Simulation summary

[r2SCAN] Pd4Ni2P3 [Amm2]: real part of the dielectric constant at a wavelength of 633 nm = -0.37, imaginary permittivity ε″ at 633 nm = 19
[r²SCAN+rVV10] SnGaSe3 [Cmc2_1]: real part of the dielectric constant at a wavelength of 633 nm = 13, imaginary permittivity ε″ at 633 nm = 5.2